DFT results

MgBeSn2P4 (I-4)
functional: r²SCAN+rVV10
total magnetic moment per atom: 0.00 μB/atom

La4Mg (#139)
functional: DFT-r2SCAN
total magnetic moment per atom: 0.13 μB/atom

Hf3NbN4 (#166)
functional: DFT-r2SCAN
total magnetic moment per atom: 0.00 μB/atom

Zr3Ti3N (Fd-3m)
functional: DFT-r2SCAN
total magnetic moment per atom: 0.40 μB/atom

SmMnSi (#129)
functional: DFT-r2SCAN
remark: 4f moments left out
total magnetic moment per atom: 0.00 μB/atom

Ga2MoO6 (#136)
functional: DFT-r2SCAN
total magnetic moment per atom: 0.00 μB/atom

KAlTiO4 (#159)
functional: DFT-r2SCAN
total magnetic moment per atom: 0.00 μB/atom

lutetium orthoaluminate perovskite
functional: DFT-HSE06
total magnetic moment per atom: 0.00 μB/atom

scheelite-type strontium tungsten oxide
functional: r²SCANh
total magnetic moment per atom: 0.00 μB/atom

AgAlTe2 (I-42d)
functional: HSEsol
total magnetic moment per atom: 0.00 μB/atom

Fe3Ir (#123)
functional: OFR2
total magnetic moment per atom: 2.25 μB/atom

DyCu6O8Cl (Fm-3m)
functional: DFT-r2SCAN
remark: 4f moments left out
total magnetic moment per atom: 0.12 μB/atom

CsTbBeSe3 (#63)
functional: DFT-r2SCAN
remark: 4f moments left out
total magnetic moment per atom: 0.00 μB/atom

Sc2BiSe (#166)
functional: vdW-DF-cx
total magnetic moment per atom: 0.00 μB/atom

TiMo (#65)
functional: DFT-r2SCAN
total magnetic moment per atom: 0.00 μB/atom

HfZrPt6 (#194)
functional: DFT-r2SCAN
total magnetic moment per atom: 0.00 μB/atom

CdNi2F6 (P-31m)
functional: r²SCAN+U
remark: the magnetic order is undecided
total magnetic moment per atom: 0.00 μB/atom

magnesium monoxide (#225)
functional: DFT-r2SCAN
total magnetic moment per atom: 0.00 μB/atom

Na2ZnSiTe4 (I-4)
functional: DFT-r2SCAN
total magnetic moment per atom: 0.00 μB/atom

Zn2GaO2N (#36)
functional: r²SCANh
total magnetic moment per atom: 0.00 μB/atom

Zr3SiC (Cmcm)
functional: DFT-r2SCAN
total magnetic moment per atom: 0.00 μB/atom

SrSnO2 (#59)
functional: r²SCAN+rVV10
total magnetic moment per atom: 0.00 μB/atom

GaMoO4 (#109)
functional: r²SCANh
total magnetic moment per atom: 0.00 μB/atom

ZnGa2GeN4 (Pmn21)
functional: DFT-HSE06
total magnetic moment per atom: 0.00 μB/atom

Cu3AsS4 (#121)
functional: DFT-r2SCAN
total magnetic moment per atom: 0.00 μB/atom

Al6Ge5 (#167)
functional: r²SCANh
total magnetic moment per atom: 0.00 μB/atom

PtSnTe (#29)
functional: DFT-r2SCAN
total magnetic moment per atom: 0.00 μB/atom

Y4PtAl (#216)
functional: DFT-r2SCAN
total magnetic moment per atom: 0.00 μB/atom

silver tetracyanoborate (#215)
functional: r²SCAN+rVV10
total magnetic moment per atom: 0.00 μB/atom

monoclinic Gd2MoO6
functional: r²SCAN+U
remark: the magnetic order is undecided
total magnetic moment per atom: 0.00 μB/atom

FeAl3 (P42/mnm)
functional: DFT-r2SCAN
total magnetic moment per atom: 0.00 μB/atom

In3VO6 (Ia-3)
functional: r²SCAN+U
total magnetic moment per atom: 0.00 μB/atom